Q: What does r2SCAN+rVV10 give for Na3ScCl6 [P21/c, No. 14]?
A: The E_f is -2.30 eV per atom.

Q: What does HSE06 give for rhombohedral LaGaO3?
A: The E_f is -2.79 eV per atom.